## Li2InI3 (P-4m2), at 4 GPa
GGA-PBEsol results
remark: without LO-TO splitting
highest zone-center phonon frequency: 437 cm-1

## ZrAu (P4/nmm)
LAK results
formation energy: -0.56 eV/atom

## Mg3Ga2O6 (R3m)
GGA-PBEsol results
volume: 11.1 Å³/atom

## TiMo3S6Te2 (P3m1)
rVV10 results
volume: 20.5 Å³/atom

## Be5Zn (F-43m)
TPSS results
formation energy: 0.07 eV/atom

## Ba3Au2Zn2As4 (P-3m1), +1.5% uniaxial strain along [1-100]
HSE results
volume: 26.5 Å³/atom

## SnZnS2 (P63mc)
SCAN+rVV10 results
mean electron effective mass: 0.36 m_e

## lutetium digermanate (C2/m)
GGA-PBEsol results
formation energy: -2.63 eV/atom